DFT results

According to harmonic transition-state theory on RPBE//rev-vdW-DF2, scission of surface-bound P(CH3)2 into surface-bound PCH3 and CH3 on Cu(111) has a log10 of the forward rate constant in s⁻¹ at 200 °C of -2.1, a log10 of the forward rate constant in s⁻¹ at 300 °C of 0.5, a log10 of the forward rate constant in s⁻¹ at 400 °C of 2.3 and a log10 of the reverse rate constant in s⁻¹ at 300 °C, per site at unit coverages of 6.2.
At the r2SCAN+rVV10 level, the etch step HF(g) → F (on 1 Hf) + H (on 1 O) (HF splitting its H-F bond, starting over Hf and O) on bare monoclinic HfO2(-111) (1.31 nm² cell) shows a zero-point vibrational energy correction to the adsorption energy before reaction of 0.08 eV and a zero-point energy correction to the reaction energy, from separated reactants to product of 0.11 eV.
At the r²SCAN level, o-ZrO2 (Pca2₁, polar) with 1.56% of O sites vacant and uncompensated ((001) film at +2% biaxial strain, Zr32O63 cell, single domain, axis 1 the long one and 3 along the polarization as counted from fluorite) (remark: not checked against measurements) shows a piezoelectric strain coefficient d33,f of a clamped thin film, normal to the film plane of -6.99 pm/V.
According to PBE0-D3(BJ), gaseous CoHI (remark: spin-orbit coupling is treated only roughly) has a dipole moment of 1.49 D, an energy of the highest occupied molecular orbital of -7.55 eV, a calculated HOMO/LUMO gap, ΔEH-L of 3.59 eV, a zero-point energy (ZPE) of 14.3 kJ mol⁻¹, a standard molar entropy at 298 K of 288 J/(mol K) and a harmonic frequency of the strongest IR band of 1872 1/cm.
At the r2SCAN+rVV10 level, the reaction Si-N + HCl → Si-Cl + H-N of one molecule with one Si-N bond in a-Si3N4 (at one 1.65 Å bond picked for a low transition state, with the attacked Si bonded to 4 N, and the leaving N to 3 Si at angles of 118° and 132° to the bond, in the product) (remark: a learned potential made the glass; the molecule falls apart with no barrier; the attacked bond doesn't fully break) shows a leaving-group distance d(Si–N_lg) at the attacked Si of 1.76 Å, a Si(attacked)–Cl(molecule) distance of 2.16 Å, a separation of the migrating hydrogen from the molecule-derived chlorine of 2.40 Å and a distance between the leaving-group nitrogen and the transferring hydrogen of 1.02 Å.
At the transition-state theory on r2SCAN+rVV10 level, the reaction O-H* + Hf(NMe2)4 → O-Hf(NMe2)3* + HNMe2 (Hf(NMe2)4 = tetrakis(dimethylamido)hafnium) at a full inhibitor layer of (dimethylamino)trimethylsilane (bound by SiMe3(NMe2) + H* → SiC3H9* + C2H7N; 2.7 per nm²) on a-Al2O3 (7.2 OH/nm²) (1.11 nm² cell, gas at 10 Pa) (remark: not checked against measurements; one patch of a glass that a learned potential made; the slab has a lower form; with estimated vibrations) shows an activation energy for reaction out of the adsorbed state from the Arrhenius equation at 250 °C of 1.95 eV, a log10(A / s⁻¹) for the reaction from the adsorbed state at 250 °C of 9.9, a base-10 logarithm of the unimolecular rate constant from the adsorbed state in s⁻¹ at 250 °C of -8.8, a log10 of the backward rate constant (s⁻¹) at 250 °C of 8.4 and a log10 of the reaction probability per impingement at T = 250 °C of -21.3.
At the r2SCAN on r2SCAN+rVV10 geometries level, a C atom (bonded to 2 H and C, and to N of the surface) of intact adsorbed C2H4 on bare AlN(10-10) surface (coverage 1.08 per nm²) shows a C Bader charge (ground state) of 0.22 e, a Bader charge on C in the core-hole state, including the charge of the hole of -0.76 e and an extra electrons in the adsorbate's Bader volumes with the core hole relative to the ground state (overestimate of charge transfer) of 0.62.
According to RPBE//r2SCAN+rVV10, the etch step *Zr + *OH + HF(g) → *Zr-F + H2O(g) (HF turning OH into H2O) on hydroxylated monoclinic ZrO2(-111), with 2.3 terminal OH, 2.3 bridging OH and 2.3 H2O per nm² (1.33 nm² cell) (remark: not checked against measurements; a better way to the gas may need less; no saddle was found; the barrier from the intact adsorbed state is unknown) has an overall energy barrier (largest increase from any state to a subsequent one, including desorption) of 0.42 eV.
At the ωB97M-V/SMD//B3LYP-D4 level, the cleavage of the Si–C bond in SiF3-CH(SiH3)2 (model cluster for SiC or SiCO) by aqueous OH⁻ (3 further explicit waters, etchant at 1 mol/L, associative path) (remark: this method missed its lab check) shows an activation free energy at 25 °C (largest rise from the reactants or any earlier minimum) of 125.8 kJ mol⁻¹, a log10 of the reaction rate per bond in 1/s from the Eyring equation at 25 °C with 1 M etchant of -9.2 and a log_10 of the per-bond second-order Eyring rate constant (M⁻¹ s⁻¹) at 25 °C in the dilute limit of 2.2.
At the TASK on r2SCAN geometries level, crystalline Si3Ge (P-4m2) with 1.9×10²⁰ cm⁻³ of B impurities at 1.56% Ge-site occupancy (ordered alloy, periodic array of neutral dopants, at the undoped r2SCAN lattice, no spin-orbit coupling) (remark: not checked against measurements) shows a hole–dopant coupling strength (RMS matrix element × cell volume, Δk = 0.40 Å⁻¹, 0.08 eV from the VBM) of 71 eV Å³.
According to r2SCAN ΔSCF, a Ga atom (neighbours O at 1.83, 1.87, 1.88 and 1.92 Å; nearest metal Zn at 2.89 Å; 2.22 Å from the defect) at an O vacancy (charge +2; the missing O was bonded to 2 In and 2 Ga; nearest metals Ga at 2.2 Å, In at 2.3 Å, Ga at 2.3 Å, In at 2.7 Å and Zn at 3.0 Å) in amorphous InGaZnO4 (remark: not checked against measurements; a learned potential made the glass; includes a lasting rearrangement of the glass; without the cell's charged background, about 0.2 eV higher per unit of positive charge) has a core-electron binding energy shift ΔCEBE of Ga 2p from the Ga mean in the defect-free film of 0.85 eV.
At the r²SCAN level, lanthanum- and germanium-doped Pca2_1 Hf0.5Zr0.5O2 with the two dopants on 12.5% and 6.25% of the cation sites respectively and 3.12% of the O sites vacant for charge compensation (stress-free, one quasi-random Hf13Zr13La4Ge2O62 cell, lowest unconstrained path found for polarization reversal in 32 formula units) (remark: not checked against measurements) shows a ferroelectric switching energy barrier of 97.5 meV per formula unit.
According to r²SCAN, gallium- and fluorine-doped tetragonal ZrO2 (space group P42/nmc) with Ga on 12.5% of the cation sites and F on 6.25% of the anion sites (stress-free, one quasi-random Zr28Ga4O60F4 cell) (remark: not checked against measurements) has a smallest pseudocubic lattice constant of 5.073 Å, a bpc (apc ≤ bpc ≤ cpc) of 5.077 Å and a pseudocubic long-axis length of 5.270 Å.
According to r2SCAN+rVV10, the band of the scissor of NH2 bonded to two Mo (one mode per cell) at the reacting site after the step NH3 → NH2* + H* (NH3 dissociates at a bond to H) on bare Mo(110) (1.1 nm² cell) (remark: such values missed their lab check in r2SCAN+rVV10; the product may have lower forms) has a harm. freq. of 1544 1/cm and a harmonic wavenumber with deuterium substituted for hydrogen of 1139 1/cm.
According to HSE06 on r2SCAN geometries, an O atom (bonded to 2 In and 2 Zn; 3.42 Å from the defect) at an O vacancy holding one H (charge -1; as H on metal; the missing O was bonded to 4 Zn; nearest metals Zn at 1.8 Å, Zn at 1.9 Å, Zn at 2.1 Å, Zn at 2.7 Å and Zn at 3.1 Å) in amorphous oxide of In and Zn in the atomic ratio 1:5 (remark: such values missed their lab check; a learned potential made the glass; it may ionize in a larger cell; metals trap two of the electrons, and in HSE06 such forms are almost never as stable as charge +1) has a ¹⁷O QCC (C_Q) of -2.72 MHz.
According to LAK on r2SCAN geometries, an O atom (bonded to 1 In and 3 Zn; 3.02 Å from the defect) at an O vacancy holding one H (charge +1; as H on metal; the missing O was bonded to 2 In and 2 Zn; nearest metals In at 2.1 Å, Zn at 2.2 Å, In at 2.5 Å, Zn at 2.7 Å and Zn at 2.7 Å) in amorphous In-Zn oxide (In:Zn = 1:3) (remark: such values missed their lab check; a learned potential made the glass) has a ¹⁷O QCC (C_Q) of 1.05 MHz.